When N on O's site in amorphous In-Ga oxide (In:Ga = 2:1) (at an O site originally bonded to Ga at 1.87 Å, Ga at 1.92 Å, In at 2.24 Å, Fermi level at the conduction band minimum, against ½N2 and ½O2) is calculated with r2SCAN (remark: a learned potential made the glass; not checked against measurements, and a related check on crystals missed; one site in one model; may include the glass's own relaxation), the charged-state formation energy (q = +1) is 4.46 eV and the charged-state formation energy (q = -1) is 4.28 eV.